Calculated properties

Task: estimate the TM result for Cs2NaTaTe2Se2 in C2.
Answer: ΔH$_f$ -0.94 eV/atom

Q: What does r²SCAN give for AlZnPd$_3$Ca in P2/m (constrained to the CaNi$_3$ZnAl lattice)?
A: The density of states within about 0.2 eV of the Fermi energy is 0.357 states/eV per atom.